Computed values

ZrB2 (space group P6/mmm), H trapped at a vacancy of Zr, H next to 1 B, including the vacancy's formation, H taken from H2 gas, removed Zr referred to the pure element by RPBE on rescaled r2SCAN geometries (remark: not checked against measurements) => dissolution energy neglecting zero-point vibrations 5.35 eV, energy of solution corrected for zero-point vibrations using r2SCAN frequencies 5.45 eV
NTa (space group P-6m2), point defect Mo_{Ta}, rich limits set by the pure elements or spontaneous vacancies, ignoring other compounds by DFT-r2SCAN (remark: not checked against measurements) => heat of solution of bulk molybdenum at the Ta-rich limit 1.52 eV, heat of solution of bulk molybdenum at the N-rich limit -1.14 eV
OsAl (space group Pm-3m), interstitial C, most stable site, C next to 2 Al and 4 Os, C taken from CH4 with release of H2 by RPBE on rescaled r2SCAN geometries (remark: not checked against measurements) => dissolution energy neglecting zero-point vibrations 2.99 eV, energy of solution corrected for zero-point vibrations using r2SCAN frequencies 2.46 eV
B2Ti (space group P6/mmm), point defect Co_{i} by PBEsol on r2SCAN geometries (remark: not checked against measurements; may not be converged with the cell's size) => solution energy of Co relative to bulk Co 6.91 eV
amorphous ZrO2, one Ne atom, at one cell's lowest site, centred 2.28 Å from the nearest atom of the undisturbed glass, closest contact Ne to O 2.48 Å by rev-vdW-DF2 on r2SCAN+rVV10 geometries (remark: not checked against measurements; a learned potential made the glass) => solution energy (relative to the free gas, negative if bound) 0.44 eV
Ge atom inserted into amorphous Si3N4, charge +1, Fermi level at mid-gap, mean over cells' lowest sites by PBEsol on r2SCAN geometries (remark: not checked against measurements; a learned potential made the glass; the guest binds to a flaw of the glass in some cells; charge or spin leaves the guest in some cells) => solution energy relative to bulk Ge 2.22 eV, solution energy relative to an isolated Ge atom -1.93 eV
CW2 (space group P-31m), point defect Al_{W}, rich limits set by the pure elements or spontaneous vacancies, ignoring other compounds by optB86b-vdW on r2SCAN geometries (remark: not checked against measurements) => heat of solution of bulk aluminum at the W-rich limit 0.20 eV, heat of solution of bulk aluminum at the C-rich limit 0.12 eV
a-La2O3, one H2O molecule, at one cell's lowest site, centred 2.48 Å from the nearest atom of the undisturbed glass, closest contact H to O 1.47 Å by r2SCAN on r2SCAN+rVV10 geometries (remark: not checked against measurements; a learned potential made the glass; for the intact gas, which may also react with the glass; a structure isn't fully relaxed) => solution energy (relative to the free gas, negative if bound) -1.02 eV
N3Ta4 (space group I4/mmm), point defect Mo_{Ta}, an ordered alloy, the lowest of the inequivalent sites, rich limits set by the pure elements or spontaneous vacancies, ignoring other compounds by optB86b-vdW on r2SCAN geometries (remark: not checked against measurements) => heat of solution of bulk molybdenum at the Ta-rich limit 0.73 eV, heat of solution of bulk molybdenum at the N-rich limit -0.07 eV
Al2Cu (space group I4/mcm), point defect Si_{Al} by DFT-r2SCAN (remark: not checked against measurements) => dissolution energy of Si with elemental bulk Si and Al as reference states 0.53 eV
Cu atom inserted into amorphous HfO2, charge +2, Fermi level at mid-gap, mean over cells' lowest sites by HSE06 on r2SCAN geometries (remark: not checked against measurements; a learned potential made the glass; the glass settled further in some cells) => solution energy relative to an isolated Cu atom -1.99 eV
aluminum interstitial in hydrogenated silicon nitride glass (SiN:H), 20 at.% hydrogen, charge +1, Fermi level at mid-gap, mean over cells' lowest sites by PBEsol on r2SCAN geometries (remark: not checked against measurements; the glass is a bond-switching model; the guest binds to a flaw of the glass in some cells) => solution energy relative to bulk Al -0.59 eV, solution energy relative to an isolated Al atom -4.40 eV
N5Ta4 (space group I4/m), point defect Si_{Ta} by optB86b-vdW on r2SCAN geometries (remark: not checked against measurements) => dissolution energy of Si with elemental bulk Si and Ta as reference states 2.72 eV
amorphous hydrogenated carbon (a-C:H) containing 36 at.% hydrogen (C96H54 model), one HCl molecule, at one cell's lowest site, centred 2.72 Å from the nearest atom of the undisturbed glass, closest contact H to H 2.26 Å by PBE0-D3(BJ) on r2SCAN+rVV10 geometries (remark: not checked against measurements; the glass is a bond-switching model; for the intact gas, which may also react with the glass) => solution energy (relative to the free gas, negative if bound) -0.44 eV
AlNi (space group Pm-3m), boron trapped by the nickel vacancy, B next to 8 Al and 6 Ni, including the vacancy's formation, B taken from α-rhombohedral B, removed Ni referred to the pure element by r2SCAN+rVV10 on rescaled r2SCAN geometries (remark: not checked against measurements) => dissolution energy neglecting zero-point vibrations 2.70 eV
Be-atom interstitial in amorphous SiCN:H film material with hydrogen concentration of 39 at.%, charge +1, Fermi level at mid-gap, mean over cells' lowest sites by DFT-r2SCAN (remark: not checked against measurements; the glass is a bond-switching model; charge or spin leaves the guest in some cells) => solution energy relative to bulk Be 1.33 eV, solution energy relative to an isolated Be atom -2.46 eV
MoSi2 (space group I4/mmm), point defect Ta_{i} by RPBE on r2SCAN geometries (remark: not checked against measurements; may not be converged with the cell's size; it pushes an atom of Mo off its site) => solution energy of Ta relative to bulk Ta 7.00 eV
Nb4N3 (space group I4/mmm), Ru on N's site, the lowest of the inequivalent sites, rich limits set by the pure elements or spontaneous vacancies, ignoring other compounds by PBEsol on r2SCAN geometries (remark: not checked against measurements) => heat of solution of bulk ruthenium at the Nb-rich limit 4.77 eV, heat of solution of bulk ruthenium at the N-rich limit 7.48 eV
Ru atom inserted into amorphous Ga2O3, charge +3, Fermi level at mid-gap, mean over cells' lowest sites by PBEsol on r2SCAN geometries (remark: not checked against measurements; a learned potential made the glass) => solution energy relative to bulk Ru 0.28 eV, solution energy relative to an isolated Ru atom -7.49 eV
regular-density glassy SiO2 (structure created by bond switching), one CO molecule, at one cell's lowest site, centred 3.03 Å from the nearest atom of the undisturbed glass, closest contact O to O 2.96 Å by r2SCAN on r2SCAN+rVV10 geometries (remark: not checked against measurements; the glass is a bond-switching model) => solution energy (relative to the free gas, negative if bound) -0.06 eV
WC (space group P-6m2), interstitial O, most stable site, O next to 3 W and 6 C, O taken from O2 gas by DFT-r2SCAN (remark: not checked against measurements) => dissolution energy neglecting zero-point vibrations 2.02 eV, dissolution energy including zero-point vibrational energy 2.11 eV
Zn atom inserted into amorphous Ti37Al27C36, relaxed from the largest voids, mean over sites by DFT-r2SCAN (remark: not checked against measurements; a learned potential made the glass; the glass settled further at some sites) => solution energy relative to bulk Zn 0.40 eV
an extra Sc atom in amorphous Al2O3, charge +1, Fermi level at mid-gap, mean over cells' lowest sites by DD-PBE0 on r2SCAN geometries (remark: not checked against measurements; a learned potential made the glass; the glass settled further in some cells; charge or spin leaves the guest in some cells) => solution energy relative to an isolated Sc atom -5.31 eV
TiSi2 (space group Fddd), interstitial B, most stable site, B next to 4 Si and 2 Ti, B taken from α-rhombohedral B by RPBE on rescaled r2SCAN geometries (remark: not checked against measurements) => dissolution energy neglecting zero-point vibrations 0.67 eV